{"compound": "silicon (001) (clean, 2x1 reconstruction)", "system": "band of the Si-H stretch of SiH bonded to two Cl and Ge (one mode per cell) at the reacting site after the step SiH2Cl2(g) → SiHCl2* + H* (at neighbouring atoms of two dimers in one row (bare Ge and bare Ge)), simulation cell of 2.4 nm²", "method": "PBEsol", "remark": "not checked against measurements; the product may have lower forms; rough, from few k-points", "infrared intensity per cell, sum of the two in-plane polarizations [km/mol]": 73}
{"compound": "perovskite SrTiO3 with 1 La for Sr and 1 N for O in 4 formula units", "system": "lowest arrangement found, stress-free, space group P1, pseudocubic axes a ≤ b ≤ c", "method": "LDA", "remark": "the same calculation in r2SCAN+rVV10 missed its lab check; the cell is polar, so this may be a frozen ferroelectric's response; omits the quantum motion that keeps real SrTiO3 non-polar", "soft phonon frequency for polarization along a [cm-1]": 100, "soft phonon frequency for polarization along b [cm-1]": 138, "polar soft-mode frequency ωSM along c [cm-1]": 71, "soft-mode fraction of the ionic dielectric constant along a": 0.14, "relative weight of the soft mode in the phonon part of the permittivity (E ∥ b)": 0.42, "soft-mode share of the c-axis lattice permittivity": 0.21}
{"compound": "hydrogenated amorphous silicon carbonitride (SiCN:H) with 21% H (modelled as Si46N32C26H28)", "system": "one Ne atom, at one cell's bottleneck, in a ring of 6 Si, 3 C and 3 N atoms, centred 1.47 Å from the nearest atom of the undisturbed glass, closest contact Ne to H 1.87 Å", "method": "r²SCAN+rVV10", "remark": "the glass is a bond-switching model", "hop distance over the barrier [Å]": 2.8, "maximum net displacement of a glass atom in the jump over the barrier [Å]": 0.6, "single-hop migration barrier from the shallower site (coarser settings) [eV]": 0.67, "barrier height of that single hop above the lower of its two minima, at coarser numerical settings [eV]": 0.81}
{"compound": "hydroxylated (0001) surface of α-Al2O3 with a bridging OH density of 15.3 nm⁻²", "system": "C atom (in a molecule with no bond to the surface; bonded to 2 C and N) of intact adsorbed aniline, θ = 0.73 nm⁻²", "method": "HSE06 ΔSCF on r²SCAN+rVV10 geometries", "remark": "not checked against measurements", "C 1s binding energy shift vs. C bound to N and 2 C in gaseous aniline [eV]": -0.61}
{"compound": "(433) twin in C11b-type WSi2", "method": "r2SCAN", "d_min(Si-Si) [Å]": 2.44, "nearest-neighbor Si-W distance (shortest) [Å]": 2.41, "d_min(W-W) [Å]": 3.02}
{"compound": "In-Ga-Zn oxide (amorphous, 2:1:3 metal atomic ratio)", "system": "O atom (bonded to 2 In and 1 Zn; to 3 In and 1 Zn without the defect; 3.72 Å from the defect) at interstitial H (charge -1; as a hydroxyl; nearest metals Zn at 2.4 Å, Zn at 2.6 Å, In at 2.7 Å, In at 2.7 Å and Zn at 2.8 Å)", "method": "r2SCAN", "remark": "not checked against measurements; a learned potential made the glass; it may ionize in a larger cell; metals trap two of the electrons, and in HSE06 such forms are almost never as stable as charge +1; includes a lasting rearrangement of the glass; without the cell's charged background, about 0.2 eV higher per unit of positive charge; with the core hole its sign may differ", "initial-state O 1s core-level shift (CLS) from the mean O binding energy in the defect-free film [eV]": -0.36, "O 1s binding energy shift in the initial-state approximation, relative to the same atom without the defect [eV]": -0.32}
{"compound": "wurtzite AlN with Gd on 16.7% of the cation sites", "system": "(0001) film at 0% biaxial strain, one quasi-random Al40Gd8N48 cell, uniform polarization reversal through the layered hexagonal structure", "method": "r2SCAN", "switched charge density along c divided by two (Ps) [μC/cm²]": 121.1}
{"compound": "O-terminated TiN(111) (1 ML of O on the sites of the next N layer, with H on one third of the O atoms)", "system": "S atom (in CH3O3S, which has no bond to the surface; bonded to 3 O and C; accepting an H bond from O) of reacted MeSO3H (split into CH3O3S (with no bond to the surface) and H (on O)), θ = 1.08 nm⁻²", "method": "r²SCAN ΔSCF on r²SCAN+rVV10 geometries", "remark": "not checked against measurements; an idealized termination; other products may be lower; the hole is probably overscreened in this small cell", "core-level S 2p3/2 binding-energy shift (relative to S bonded to 3 O and C in gaseous MeSO3H, after adding the adsorbate-free surface's work function) [eV]": -2.85, "final-state (screening) part of the S 2p3/2 shift (relative to S bonded to 3 O and C in gaseous MeSO3H, after adding the adsorbate-free surface's work function) [eV]": -1.55}